Simulation summary

- Al21As9P10Si2 in P3, #143, dopants far apart: HSE06 (remark: doubtful: it includes the strain energy of another functional's geometry) interaction energy of the pair (negative for attraction) -0.125 eV
- CuS6SeSnY3 in P1, #1, dopants close together: r2SCAN interaction energy of the pair (negative for attraction) -0.148 eV
- Mg2Cd4Hg2AsTe7 in P1, middle pair: PBEsol interaction energy of the pair (negative for attraction) -0.020 eV
- Ga5GeHf6Ta4 in Amm2, #38, dopants far apart: r2SCAN+D3(BJ)-ATM+SOC (remark: doubtful: it includes the strain energy of another functional's geometry) interaction energy of the pair (negative for attraction) 0.022 eV
- Al3Co5Si6Zn in P31m, #157, dopants far apart: SevenNet-l3i5 (machine-learned potential) interaction energy of the pair (negative for attraction) -0.062 eV
- Ba5Ga2SrZn6 in P1, #1, dopants far apart: HSE06 (remark: doubtful: it includes the strain energy of another functional's geometry) interaction energy of the pair (negative for attraction) 0.049 eV
- Ag9Al16Cu9In2 in Cm, #8, dopants close together: PET-OMat-S (machine-learned potential) interaction energy of the pair (negative for attraction) -0.152 eV
- C7NTa4Ti4 in I-42m, #121, middle impurity pair: PET-OMat-S (machine-learned potential) interaction energy of the pair (negative for attraction) 0.019 eV
- Ta3Co6AsP5 in P31c, far pair: HSE03 (remark: doubtful: it includes the strain energy of another functional's geometry) interaction energy of the pair (negative for attraction) -0.038 eV
- Mg6Cd9Bi2Se13 in P1, close pair: MACE-MPA-0 (machine-learned potential) interaction energy of the pair (negative for attraction) -0.086 eV
- Cd4S6SeZn3 in C2, #5, dopants far apart: PET-MAD-S 1.6+D3(BJ) (machine-learned potential) interaction energy of the pair (negative for attraction) -0.020 eV
- Al2Ga9In13Se24 in P31m, #157, dopants close together: r2SCAN+D3(BJ) interaction energy of the pair (negative for attraction) 0.224 eV
- FHf9N5Zr3 in Cm, #8, middle impurity pair: optB88-vdW (remark: doubtful: it includes the strain energy of another functional's geometry) interaction energy of the pair (negative for attraction) 0.061 eV
- GaAl3B4CN7 in P1, middle pair: PET-OMat-S+D3(BJ) (machine-learned potential) (remark: doubtful: the cells may differ in a second way, such as a distortion that only some of them made, so their differences needn't come from the stated change) interaction energy of the pair (negative for attraction) -3.743 eV
- Ti16Cu2Ag9 in C2/m, far pair: EAM (force field) interaction energy of the pair (negative for attraction) 0.011 eV
- Ag4Zn2Sn2S2Te5I in P1, far pair: r2SCAN (remark: doubtful) interaction energy of the pair (negative for attraction) -0.130 eV
- Al2In2N7OSc4 in Cm, #8, dopants close together: vdW-DF-cx (remark: doubtful: it includes the strain energy of another functional's geometry) interaction energy of the pair (negative for attraction) 0.380 eV
- P2S15Se13Sn12Ti3 in Cm, #8, dopants close together: LDA (remark: doubtful: it includes the strain energy of another functional's geometry) interaction energy of the pair (negative for attraction) -0.344 eV
- Ga14Se7Bi2Te12 in P1, close pair: MS-PBEl (remark: doubtful: it includes the strain energy of another functional's geometry) interaction energy of the pair (negative for attraction) -0.474 eV
- CS7Zn8 in Cm, #8, dopants close together: r2SCAN interaction energy of the pair (negative for attraction) -0.170 eV
- AsBi5Pd6Sb2 in P1, #1, dopants far apart: rev-vdW-DF2 (remark: doubtful: it includes the strain energy of another functional's geometry) interaction energy of the pair (negative for attraction) -0.154 eV
- Cd2NO7Sn4Zn2 in Cm, #8, middle impurity pair: r2SCAN+rVV10 (remark: doubtful: the reference from which the result counts may be unsound) interaction energy of the pair (negative for attraction) -0.769 eV
- Al2Pt22Rh3 in P1, #1, dopants far apart: HSE06 (remark: doubtful: it includes the strain energy of another functional's geometry) interaction energy of the pair (negative for attraction) 0.301 eV
- Nb2Sb12Te21 in P1, #1, dopants close together: PET-OMat-S (machine-learned potential) (remark: doubtful: it includes the strain energy of another functional's geometry) interaction energy of the pair (negative for attraction) 0.105 eV
- Nb9S8Se in R3m, #160, dopants far apart: SCAN+rVV10 (remark: doubtful: it includes the strain energy of another functional's geometry) interaction energy of the pair (negative for attraction) -0.051 eV
- Hg11LiSe6Te6 in Cm, #8, dopants close together: MACE-MPA-0+D3(BJ) (machine-learned potential) interaction energy of the pair (negative for attraction) 0.468 eV
- Au11CuSi2 in Immm, #71, middle impurity pair: r2SCAN+SOC (remark: doubtful: it includes the strain energy of another functional's geometry) interaction energy of the pair (negative for attraction) -0.052 eV
- Bi8ClSe5 in R-3m, #166, dopants far apart: GAM (remark: doubtful: it includes the strain energy of another functional's geometry) interaction energy of the pair (negative for attraction) 0.313 eV
- Hf8Zr2C7N in Pm, middle pair: HSE06 (remark: doubtful: it includes the strain energy of another functional's geometry) interaction energy of the pair (negative for attraction) 0.052 eV
- Al11PbRu2 in P1, #1, middle impurity pair: HSEsol+SOC (remark: doubtful: it includes the strain energy of another functional's geometry) interaction energy of the pair (negative for attraction) -0.134 eV
- Ni11AsSi4 in Ama2, far pair: LDA (remark: doubtful: it includes the strain energy of another functional's geometry) interaction energy of the pair (negative for attraction) 0.316 eV
- Co11Cu3FeNi3 in P3, #143, dopants far apart: HISS (remark: doubtful: it includes the strain energy of another functional's geometry) interaction energy of the pair (negative for attraction) -0.218 eV